- tetragonal CaAgCuSi2(100) surface in I-4m2, t_film = 6.2 Å: r²SCAN+rVV10+SOC vacuum work function 4.11 eV
- tetragonal Ni12Sn3Sb in P4/mmm: PET-OMat-S (machine-learned potential) Hill shear modulus 73.95 GPa, E_Hill 192.9 GPa, second-order elastic constant C11 239.2 GPa, second-order elastic constant C12 127.0 GPa, second-order elastic constant C13 127.0 GPa, second-order elastic constant C33 238.5 GPa